Computed values

1. CaZn3Te4 (I-42m): HSE06 with spin-orbit coupling HSE06 band gap including spin-orbit coupling 1.86 eV, split-off energy Δ0 at the valence-band maximum in HSE06 0.885 eV, VBM spin splitting (HSE06) 0.000 meV, linear spin-splitting coefficient at the valence band maximum (HSE06) 0.05 eV Å, Rashba contribution to the spin texture at the valence band edge (HSE06) 0.00 %, HSE06 spin splitting at the conduction band minimum 0.000 meV